Simulation summary

In3TiZr4 in I4/mmm, tetragonal was studied in HSE06, where its calculated band gap equals 0.00 eV. Within r2SCAN+D3(BJ), Sb at the Zn position (SbZn) in ZnBeS2 in Pna2_1, orthorhombic (1 of 8 replaced) is found to have a net spin magnetization integrated over the cell of 1 μ_B and a largest on-site spin moment of 0.327 μ_B. When Cd0.2Hg0.8Te (alloy, F-43m) is measured, the Young's modulus is 48.1 GPa (single crystal, (111) face, Bridgman-grown). Within PBEsol, ordered Cd0.2Hg0.8Te in Imm2, orthorhombic is found to have a Hill-averaged shear modulus GH of 14.15 GPa, a Young's modulus (Voigt–Reuss–Hill average) of 38.16 GPa, a VRH Poisson's ratio of 0.348, a polycrystalline P-wave velocity of 2.848 km s⁻¹, a polycrystalline shear wave velocity of 1.375 km s⁻¹ and a Debye temperature from elastic constants of 141.4 K. Within HSE06+D3(BJ), a neutral Te vacancy (site 2 of 2) in Sn2S3Te in P1 (24-atom cell, from the pure elements) (remark: doubtful: it includes the strain energy of another functional's geometry) is found to have a formation energy E_f of 0.91 eV.